{"compound": "V8CN2", "space_group": "C2/m", "method": "DFT (r2SCAN)", "Drude plasma frequency [eV]": 3.04, "rms band velocity at the Fermi level [×10⁵ m/s]": 2.57, "product of electrical resistivity ρ and carrier mean free path λ [×10⁻¹⁶ Ω m²]": 14.5, "minimum plasma frequency [eV]": 2.75, "ħω_p (max) [eV]": 3.21, "ρ × λ (best axis) [×10⁻¹⁶ Ω m²]": 12.9}
{"compound": "La2Ir5AlB2", "space_group": "P4/mbm", "method": "DFT (r2SCAN)", "Drude plasma frequency [eV]": 3.48, "rms band velocity at the Fermi level [×10⁵ m/s]": 5.27, "product of electrical resistivity ρ and carrier mean free path λ [×10⁻¹⁶ Ω m²]": 22.6, "minimum plasma frequency [eV]": 3.14, "ħω_p (max) [eV]": 4.08, "ρ × λ (best axis) [×10⁻¹⁶ Ω m²]": 14.0}
{"compound": "Ti2NbGa3", "space_group": "Cmmm", "method": "DFT (r2SCAN)", "Drude plasma frequency [eV]": 4.64, "rms band velocity at the Fermi level [×10⁵ m/s]": 5.05, "product of electrical resistivity ρ and carrier mean free path λ [×10⁻¹⁶ Ω m²]": 12.1, "minimum plasma frequency [eV]": 4.53, "ħω_p (max) [eV]": 4.72, "ρ × λ (best axis) [×10⁻¹⁶ Ω m²]": 11.2}
{"compound": "Co2SeS3", "space_group": "P-3m1", "method": "r²SCAN+rVV10", "Drude plasma frequency [eV]": 3.70, "rms band velocity at the Fermi level [×10⁵ m/s]": 3.31, "product of electrical resistivity ρ and carrier mean free path λ [×10⁻¹⁶ Ω m²]": 13.4, "minimum plasma frequency [eV]": 2.90, "ħω_p (max) [eV]": 4.03, "ρ × λ (best axis) [×10⁻¹⁶ Ω m²]": 11.3}
{"compound": "Au6Ga2Al", "space_group": "C2/m", "method": "DFT (r2SCAN)", "Drude plasma frequency [eV]": 6.68, "rms band velocity at the Fermi level [×10⁵ m/s]": 9.75, "product of electrical resistivity ρ and carrier mean free path λ [×10⁻¹⁶ Ω m²]": 11.2, "minimum plasma frequency [eV]": 6.15, "ħω_p (max) [eV]": 7.29, "ρ × λ (best axis) [×10⁻¹⁶ Ω m²]": 9.59}
{"compound": "HgSbAs", "space_group": "R3m", "method": "r²SCAN+rVV10", "Drude plasma frequency [eV]": 2.55, "rms band velocity at the Fermi level [×10⁵ m/s]": 6.24, "product of electrical resistivity ρ and carrier mean free path λ [×10⁻¹⁶ Ω m²]": 50.9, "minimum plasma frequency [eV]": 2.38, "ħω_p (max) [eV]": 2.86, "ρ × λ (best axis) [×10⁻¹⁶ Ω m²]": 43.1}
{"compound": "Y5Pd4Ag", "space_group": "P4/mmm", "method": "DFT (r2SCAN)", "Drude plasma frequency [eV]": 5.44, "rms band velocity at the Fermi level [×10⁵ m/s]": 6.39, "product of electrical resistivity ρ and carrier mean free path λ [×10⁻¹⁶ Ω m²]": 11.1, "minimum plasma frequency [eV]": 5.38, "ħω_p (max) [eV]": 5.55, "ρ × λ (best axis) [×10⁻¹⁶ Ω m²]": 11.0}
{"compound": "V2Ni6Ir", "space_group": "C2/m", "method": "DFT (r2SCAN)", "Drude plasma frequency [eV]": 2.97, "rms band velocity at the Fermi level [×10⁵ m/s]": 2.00, "product of electrical resistivity ρ and carrier mean free path λ [×10⁻¹⁶ Ω m²]": 12.2, "minimum plasma frequency [eV]": 2.76, "ħω_p (max) [eV]": 3.34, "ρ × λ (best axis) [×10⁻¹⁶ Ω m²]": 9.99}
{"compound": "TiMn3P2", "space_group": "C2/m", "method": "DFT (r2SCAN)", "Drude plasma frequency [eV]": 1.85, "rms band velocity at the Fermi level [×10⁵ m/s]": 1.98, "product of electrical resistivity ρ and carrier mean free path λ [×10⁻¹⁶ Ω m²]": 30.9, "minimum plasma frequency [eV]": 1.61, "ħω_p (max) [eV]": 2.19, "ρ × λ (best axis) [×10⁻¹⁶ Ω m²]": 22.7}
{"compound": "Sr4Au3Bi", "space_group": "I4/mmm", "method": "DFT (r2SCAN)", "Drude plasma frequency [eV]": 3.43, "rms band velocity at the Fermi level [×10⁵ m/s]": 4.98, "product of electrical resistivity ρ and carrier mean free path λ [×10⁻¹⁶ Ω m²]": 23.0, "minimum plasma frequency [eV]": 3.25, "ħω_p (max) [eV]": 3.51, "ρ × λ (best axis) [×10⁻¹⁶ Ω m²]": 21.9}
{"compound": "Mg3Ni2Si4", "space_group": "C2/m", "method": "DFT (r2SCAN)", "Drude plasma frequency [eV]": 4.91, "rms band velocity at the Fermi level [×10⁵ m/s]": 6.00, "product of electrical resistivity ρ and carrier mean free path λ [×10⁻¹⁶ Ω m²]": 13.1, "minimum plasma frequency [eV]": 3.26, "ħω_p (max) [eV]": 6.56, "ρ × λ (best axis) [×10⁻¹⁶ Ω m²]": 7.73}
{"compound": "K4Pu3ZrS8", "space_group": "R-3m", "method": "r²SCAN+rVV10", "Drude plasma frequency [eV]": 0.76, "rms band velocity at the Fermi level [×10⁵ m/s]": 1.02, "product of electrical resistivity ρ and carrier mean free path λ [×10⁻¹⁶ Ω m²]": 113, "minimum plasma frequency [eV]": 0.48, "ħω_p (max) [eV]": 0.87, "ρ × λ (best axis) [×10⁻¹⁶ Ω m²]": 86.0}
{"compound": "Zr2NiAs", "space_group": "P21/m", "method": "DFT (r2SCAN)", "Drude plasma frequency [eV]": 2.93, "rms band velocity at the Fermi level [×10⁵ m/s]": 3.09, "product of electrical resistivity ρ and carrier mean free path λ [×10⁻¹⁶ Ω m²]": 19.6, "minimum plasma frequency [eV]": 1.83, "ħω_p (max) [eV]": 3.98, "ρ × λ (best axis) [×10⁻¹⁶ Ω m²]": 11.6}
{"compound": "Fe6Ni5Ir", "space_group": "Cmmm", "method": "DFT (r2SCAN)", "Drude plasma frequency [eV]": 5.46, "rms band velocity at the Fermi level [×10⁵ m/s]": 4.27, "product of electrical resistivity ρ and carrier mean free path λ [×10⁻¹⁶ Ω m²]": 8.32, "minimum plasma frequency [eV]": 4.96, "ħω_p (max) [eV]": 5.71, "ρ × λ (best axis) [×10⁻¹⁶ Ω m²]": 7.37}
{"compound": "CaMg2Cu9", "space_group": "P63/mmc", "method": "DFT (r2SCAN)", "Drude plasma frequency [eV]": 5.15, "rms band velocity at the Fermi level [×10⁵ m/s]": 6.61, "product of electrical resistivity ρ and carrier mean free path λ [×10⁻¹⁶ Ω m²]": 13.1, "minimum plasma frequency [eV]": 4.47, "ħω_p (max) [eV]": 6.28, "ρ × λ (best axis) [×10⁻¹⁶ Ω m²]": 9.71}
{"compound": "Sc2HfZr4", "space_group": "R3m", "method": "DFT (r2SCAN)", "Drude plasma frequency [eV]": 2.94, "rms band velocity at the Fermi level [×10⁵ m/s]": 2.87, "product of electrical resistivity ρ and carrier mean free path λ [×10⁻¹⁶ Ω m²]": 18.0, "minimum plasma frequency [eV]": 2.15, "ħω_p (max) [eV]": 3.26, "ρ × λ (best axis) [×10⁻¹⁶ Ω m²]": 15.1}
{"compound": "W3Ru", "space_group": "Pm-3n", "method": "DFT (r2SCAN)", "Drude plasma frequency [eV]": 4.29, "rms band velocity at the Fermi level [×10⁵ m/s]": 3.24, "product of electrical resistivity ρ and carrier mean free path λ [×10⁻¹⁶ Ω m²]": 9.62}
{"compound": "PuSn3", "space_group": "Pm-3m", "method": "DFT (r2SCAN)", "Drude plasma frequency [eV]": 3.65, "rms band velocity at the Fermi level [×10⁵ m/s]": 3.56, "product of electrical resistivity ρ and carrier mean free path λ [×10⁻¹⁶ Ω m²]": 16.3}
{"compound": "Gd2YCuAl3Si2", "space_group": "Amm2", "method": "DFT (r2SCAN)", "Drude plasma frequency [eV]": 3.01, "rms band velocity at the Fermi level [×10⁵ m/s]": 4.09, "product of electrical resistivity ρ and carrier mean free path λ [×10⁻¹⁶ Ω m²]": 23.5, "minimum plasma frequency [eV]": 2.53, "ħω_p (max) [eV]": 3.45, "ρ × λ (best axis) [×10⁻¹⁶ Ω m²]": 18.3}
{"compound": "Mg3Au2", "space_group": "I4/mmm", "method": "DFT (r2SCAN)", "Drude plasma frequency [eV]": 7.68, "rms band velocity at the Fermi level [×10⁵ m/s]": 12.4, "product of electrical resistivity ρ and carrier mean free path λ [×10⁻¹⁶ Ω m²]": 10.8, "minimum plasma frequency [eV]": 7.44, "ħω_p (max) [eV]": 7.80, "ρ × λ (best axis) [×10⁻¹⁶ Ω m²]": 10.5}
{"compound": "YAu2ZnGa", "space_group": "I-4m2", "method": "DFT (r2SCAN)", "Drude plasma frequency [eV]": 6.29, "rms band velocity at the Fermi level [×10⁵ m/s]": 8.27, "product of electrical resistivity ρ and carrier mean free path λ [×10⁻¹⁶ Ω m²]": 10.7, "minimum plasma frequency [eV]": 5.20, "ħω_p (max) [eV]": 6.77, "ρ × λ (best axis) [×10⁻¹⁶ Ω m²]": 9.27}
{"compound": "Ca2TiPt4Ge3", "space_group": "P-4m2", "method": "DFT (r2SCAN)", "Drude plasma frequency [eV]": 2.96, "rms band velocity at the Fermi level [×10⁵ m/s]": 3.49, "product of electrical resistivity ρ and carrier mean free path λ [×10⁻¹⁶ Ω m²]": 21.0, "minimum plasma frequency [eV]": 2.77, "ħω_p (max) [eV]": 3.06, "ρ × λ (best axis) [×10⁻¹⁶ Ω m²]": 19.7}
{"compound": "PTeO5", "space_group": "Pnma", "method": "DFT (r2SCAN)", "Drude plasma frequency [eV]": 2.49, "rms band velocity at the Fermi level [×10⁵ m/s]": 5.95, "product of electrical resistivity ρ and carrier mean free path λ [×10⁻¹⁶ Ω m²]": 48.5, "minimum plasma frequency [eV]": 0.36, "ħω_p (max) [eV]": 3.80, "ρ × λ (best axis) [×10⁻¹⁶ Ω m²]": 21.8}
{"compound": "V3MnFe2", "space_group": "P4/mmm", "method": "DFT (r2SCAN)", "Drude plasma frequency [eV]": 4.37, "rms band velocity at the Fermi level [×10⁵ m/s]": 4.65, "product of electrical resistivity ρ and carrier mean free path λ [×10⁻¹⁶ Ω m²]": 12.7, "minimum plasma frequency [eV]": 4.16, "ħω_p (max) [eV]": 4.48, "ρ × λ (best axis) [×10⁻¹⁶ Ω m²]": 12.2}